Computed values

InMe3 adsorbed on bare zinc-blende ZnS(110), coverage 0.82 × 10¹⁴ cm⁻², molecular state by r2SCAN+rVV10 → length of the shortest adsorbate-to-surface In-S bond 2.78 Å, largest adsorption-induced change in In-C bond length 0.034 Å